Simulation summary

r2SCAN+rVV10 predicts that CsRbPb2Sb2 (space group P3m1) has a CBM effective mass of 0.39 m_0.
r2SCAN+rVV10 predicts that BaAsSe₃ (space group P2₁/c) has a CBM effective mass of 2.50 m_0.
DFT (r2SCAN) predicts that Ba₂Sr₃Nb₁₀O₃₀ (space group P1) has a CBM effective mass of 1.30 m_0.
DFT (r2SCAN) gives LiReO4 (space group P-1) a CBM effective mass of 15.00 m_0.
DFT (r2SCAN) gives NaCuS₂ (space group Pnnm) a CBM effective mass of 0.85 m_0.
DFT (r2SCAN) predicts that InAl₄S₇ (space group Pmn2₁) has a CBM effective mass of 24.00 m_0.
DFT (r2SCAN) gives Na2CaCdAs2 (space group Pmc21) a CBM effective mass of 0.11 m_0.
r2SCAN+U gives Ca₂AlTiO₅ (space group Cc) a CBM effective mass of 1.10 m_0.
r2SCAN+rVV10 predicts that La₂CBr₂ (space group R3̄m) has a CBM effective mass of 0.73 m_0.
DFT (r2SCAN) predicts that NaAgPbF₆ (space group P4₂nm) has a CBM effective mass of 0.74 m_0.
DFT (r2SCAN) predicts that SrCa₂MgF₈ (space group P2/m) has a CBM effective mass of 0.56 m_0.
r2SCAN+rVV10 gives TlBSe₄ (space group C2/c) a CBM effective mass of 0.63 m_0.
DFT (r2SCAN) gives K4(H6TeO6)(P4O12)·2H2O (space group C2/c) a CBM effective mass of 1.40 m_0.
r2SCAN+U predicts that CsGdFeO3 (space group P21/m) has a CBM effective mass of 2.00 m_0.
r2SCAN+rVV10 predicts that KOsBr6 (space group R-3m) has a CBM effective mass of 4.10 m_0.
r2SCAN+U gives Sr₃NiRu₂O₉ (space group P3̄m1) a CBM effective mass of 6.60 m_0.
DFT (r2SCAN) predicts that LiAgTc₂O₈ (space group P3̄m1) has a CBM effective mass of 4.40 m_0.
r2SCAN+U predicts that PbMo(BO3)2 (space group R-3) has a CBM effective mass of 2.90 m_0.
r2SCAN+rVV10 gives C15H13NO7S (space group P-1) a CBM effective mass of 14.00 m_0.
r2SCAN+U predicts that NaZnCrF6 (space group P-31c) has a CBM effective mass of 31.00 m_0.
r2SCAN+rVV10 predicts that K3Pr2DyTe6 (space group C2/m) has a CBM effective mass of 0.49 m_0.
r2SCAN+rVV10 predicts that CeEuAgTe₂Se (space group Cmcm) has a CBM effective mass of 1.50 m_0.
r2SCAN+rVV10 predicts that AgTlAt₂ (space group I4/mcm) has a CBM effective mass of 0.37 m_0.
DFT (r2SCAN) gives delta-UO₃ a CBM effective mass of 21.00 m_0.